Computed values

clean InP(111)A-2×2, neutral Al atom on In's site, 1.80 nm² cell by RPBE//r2SCAN+rVV10 (remark: r2SCAN+rVV10 missed its lab check) => energy change on moving the solute from the fifth atomic layer to the top atomic layer (negative if favourable) 0.35 eV, E_seg (atomic layer 5 → 3, negative if favorable) -0.03 eV
clean (11-20)-oriented AlN surface, neutral As atom on N's site, in-plane supercell area of 1.07 nm² by RPBE//r2SCAN+rVV10 (remark: r2SCAN+rVV10 missed its lab check) => fifth-to-first-layer segregation energy, negative if favourable -4.42 eV, segregation energy from the fifth atomic layer to the second atomic layer (negative if favourable) -0.73 eV, E_seg (layer 5 → layer 3), negative if favourable -0.42 eV, segregation energy from the fifth atomic layer to the fourth atomic layer (negative if favourable) -0.05 eV